Simulation summary

Crystal, Space group, Theory, Valence spin splitting [meV], Conduction spin splitting [meV]
monoclinic SnSbBS4, "P21, no. 4", r2SCAN + spin-orbit coupling, 5, 23